First-principles data

## NbAu2Zn (P4/mmm)
DFT (r2SCAN) results
bulk elastic modulus: 160 GPa

## La5Sn (C2/m)
DFT (r2SCAN) results
heat of formation: -0.3 eV/atom

## HoMgSn (I4/mmm)
DFT (r2SCAN) results
bulk elastic modulus: 63 GPa

## antiperovskite Sc3InN (Pm-3m)
DFT (r2SCAN) results
volume-normalised absorption cross-section of a small spherical particle in water over 400–700 nm: 13 μm²/μm³
volume-normalised absorption cross-section of a small spherical particle in water over 700–1350 nm: 2.2 μm²/μm³

## Ni2RhTe4 (Imma)
DFT (r2SCAN) results
perceptual lightness L*: 77
a*: 1
b*: 1
C*: 1

## TiTaVIr (F-43m)
DFT (r2SCAN) results
Im ε_inter at ħω = 3 eV: 20
Im ε_inter at ħω = 5 eV: 14

## MgRh4CuGa2 (P4/mmm)
DFT (r2SCAN) results
density of states at the Fermi level: 0.52 per eV per atom

## Y2IrPtGa4 (Amm2)
DFT (r2SCAN) results
N_4d(E_F) of Y in states/(eV·Y atom): 0.67
N_5d(E_F) of Ir in states/(eV·Ir atom): 0.48
N_5d(E_F) of Pt in states/(eV·Pt atom): 0.21
N_4s(E_F) of Ga in states/(eV·Ga atom): 0.034
N_4p(E_F) of Ga in states/(eV·Ga atom): 0.33

## CoPt2 (Immm)
DFT (r2SCAN) results
mean imaginary part of the interband dielectric function from 800 to 2500 nm: 55

## KCaCeBr6 (P-31c)
r2SCAN+U results
Ca quadrupolar coupling constant C_Q (absolute value): 0.123 MHz
highest Ca NQR frequency: 0.026 MHz
electric field gradient (EFG) V_zz at bromine nuclei: -7.42 ×10²¹ V/m²
asymmetry parameter η of the Br EFG tensor: 0.26
Br quadrupolar coupling constant C_Q (absolute value): 55.4 MHz
highest Br NQR frequency: 28.0 MHz

## Sc3Mg2Cu3 (Immm)
DFT (r2SCAN) results
N_3d(E_F) of Sc in states/(eV·Sc atom): 0.99
N_3d(E_F) of Cu in states/(eV·Cu atom): 0.11

## MnRhCuSn (F-43m)
DFT (r2SCAN) results
5s-projected electron count per Sn site in the occupied bands: 1.4
mean energy of the filled tin 5s states measured from the Fermi level: -8.70 eV
5p-projected electron count per Sn site in the occupied bands: 3.2
mean energy of the filled tin 5p states measured from the Fermi level: -4.11 eV

## CuAg2Al6 (Immm)
DFT (r2SCAN) results
elastic modulus c11: 151 GPa
elastic modulus c12: 86.1 GPa
elastic modulus c13: 56.8 GPa
elastic modulus c22: 130 GPa
elastic modulus c23: 75.5 GPa
elastic modulus c33: 158 GPa

## BaGeSb (P-6m2)
r2SCAN+rVV10 results
N_5d(E_F) of Ba in states/(eV·Ba atom): 0.26
N_4s(E_F) of Ge in states/(eV·Ge atom): 0.082
N_4p(E_F) of Ge in states/(eV·Ge atom): 0.49
N_5s(E_F) of Sb in states/(eV·Sb atom): 0.046
N_5p(E_F) of Sb in states/(eV·Sb atom): 0.34

## NiVBr6 (P-31m)
r2SCAN+U+rVV10 results
magnetic moment at the Ni site: 1.60 Bohr magnetons
magnetic moment at the V site: 1.19 Bohr magnetons

## MgMnPt4Al2 (R-3m)
DFT (r2SCAN) results
magnetisation μ_0M: 0.44 T
spin polarization ratio at the Fermi level: -13 %

## Cu2HfSeS2 (C2/m)
DFT (r2SCAN) results
hole eff. mass (b direction): 0.38 m0
hole effective mass at 12° from [101]: 1.7 m0
m_h at 27° to [001]: 4.8 m0

## Pd(BF4)2 (C2/m)
hybrid DFT (HSE06) results
calculated E_g: 4.2 eV

## W2MoCoB3 (Cmcm)
DFT (r2SCAN) results
B–B nearest-neighbor distance: 1.89 Å
first-neighbor distance r(Co–B): 2.05 Å
first-neighbor distance r(W–B): 2.31 Å
first-neighbor distance r(Mo–B): 2.35 Å

## AgSb2As (P4mm)
DFT (r2SCAN) results
bandwidth of hyperbolic dispersion: 0.00 eV
mean imaginary part of the interband dielectric function from 800 to 2500 nm: 79

## La6SbSe2S3 (C2/m)
r2SCAN+rVV10 results
Im ε_inter at ħω = 3 eV: 4.5
Im ε_inter at ħω = 5 eV: 6.3

## Ti2OF5 (Imm2)
r2SCAN+U results
d ln M/d ln V: 0.02
modulus of hydrostatic compression: 24.7 GPa

## Sr2ScPt4Al3 (P-4m2)
DFT (r2SCAN) results
plasma energy ħω_p: 3.95 eV
Fermi-surface rms average of v_F: 5.08 ×10⁵ m/s
resistivity–mean free path product (ρλ): 17.1 ×10⁻¹⁶ Ω m²
minimum plasma frequency: 2.33 eV
largest intraband plasma frequency: 4.55 eV
product of resistivity and electron mean free path along the most favourable axis: 13.0 ×10⁻¹⁶ Ω m²

## KAg2PSe4 (I-42m)
r2SCAN+rVV10 shifted to the HSE06 gap results
zero-frequency electronic refractive index: 2.54
high-frequency relative permittivity: 6.48
index of refraction n for 589 nm light: 2.81
static electronic birefringence: 0.224
optical anisotropy Δn (589 nm): 0.272
E_onset (direct absorption, α = 1/μm): 2.48 eV

## Au2GaBi (C2/m)
DFT (r2SCAN) results
heat of formation: -0.1 eV/atom

## V5Se4 (C2/m)
DFT (r2SCAN) results
elastic modulus c46: 3.6 GPa

## C16H9ClF3N3O2 (Pc)
r2SCAN+rVV10 results
E above hull: 353 meV per atom
atomisation energy per atom: 5.20 eV/atom
theoretical density: 1.67 g/cm^3

## TlAgMoCl6 (P21)
hybrid DFT (HSE06) results
calculated E_g^dir: 0.73 eV

## LiMg3Zn (Cmcm)
DFT (r2SCAN) results
3d-projected electron count per Zn site in the occupied bands: 10
mean energy of the filled zinc 3d states measured from the Fermi level: -7.55 eV

## Rb2KNpCl6 (P21/c)
r2SCAN+rVV10 results
separation of the two highest valence bands in the VBM spin channel: 0.00 eV

## NiAs-type iron monoantimonide
DFT (r2SCAN) results
absolute value of the spin moment μ_S at the Fe site (SOC included): 2.51 Bohr magnetons

## Au2InGa3 (P-4m2)
DFT (r2SCAN) results
R at λ = 450 nm: 76 %
R at λ = 550 nm: 68 %
R at λ = 633 nm: 63 %
R at λ = 650 nm: 62 %